{"formula": "C22H32Se4", "sg": "P-1, #2", "xc": "r2SCAN+D3(BJ)-ATM", "remark": "doubtful", "electron effective mass [electron masses]": 6.66}
{"formula": "CuMnO2", "sg": "P-1, #2", "case": "-2% biaxial strain parallel to (001)", "xc": "PBEsol", "remark": "doubtful", "electron effective mass [electron masses]": 0.84}
{"formula": "As2SSe2", "sg": "R-3m", "case": "+2.4% uniaxial strain along [11-20]", "xc": "LAK", "electron effective mass [electron masses]": 0.19}
{"formula": "C2N2S3", "sg": "Pnma, #62", "case": "under an applied pressure of 8 GPa", "xc": "HSE12s", "remark": "doubtful", "electron effective mass [electron masses]": 0.76}
{"formula": "CaTiIrGa", "sg": "F-43m", "xc": "LDA", "electron effective mass [electron masses]": 0.97}
{"formula": "LiLuS2", "sg": "R-3m", "case": "-4.5% biaxial strain in the (0001) plane", "xc": "HSE06", "electron effective mass [electron masses]": 0.39}
{"formula": "BaSrGeS4", "sg": "P2_1/m, #11", "case": "-0.8% [100] uniaxial strain", "xc": "r²SCAN", "remark": "doubtful", "electron effective mass [electron masses]": 0.85}
{"formula": "Ba2In2O5", "sg": "Ima2, #46", "xc": "mTASK", "electron effective mass [electron masses]": 0.30}